Q: What does transition-state theory on rev-vdW-DF2//r²SCAN+rVV10 give for the reaction N-WCl4* + N2H4 → N-WCl3(NHNH2)* + HCl (co-reactant's ligand exchange; following N-H* + WCl5 → N-WCl4* + HCl; the grafted W is bonded to one N of the surface; one surface proton has also moved) on β-Si$_{3}$N$_{4}$(0001) with 6.0 surface NH$_{2}$ and 6.0 surface NH species per square nanometre (1.50 nm² supercell) (remark: r2SCAN+rVV10 missed its lab check on barriers; a lower path may exist; the products lie above the transition state)?
A: The log10 k (s⁻¹) for barrier crossing from the adsorbed state, 400 °C is 6.1.

Q: What does PBE0-D3(BJ) on r²SCAN+rVV10 geometries give for the reaction Hf-O + NH3 → Hf-NH2 + H-O of one molecule with one Hf-O bond in Hf$_{2}$Si$_{2}$O$_{5}$N$_{2}$ in the amorphous state (typical-bond average, N = 3) (remark: barely checked against measurements; a learned potential made the glass; probably about 0.2 eV too low, to judge by coupled cluster on molecules; the search is unsure in glasses with a metal; at some sites the attacked bond doesn't fully break)?
A: The energy of the transition state with respect to the separated reactants (free molecule and glass) is 1.71 eV.